Simulation summary

r2SCAN+rVV10 predicts that the etch step (*Si)2SiBr2 + Br(g) → (*Si)SiBr3 + *Si• (Br• breaking the Si-Si back bond; once the site has reacted with 1 HBr) on Si(111) covered by 1 ML H (one per top Si atom) (surface area of 1.15 nm² per cell) (remark: the path was followed in a higher electronic state) has a length of the new Si-Br bond in the product of 2.24 Å.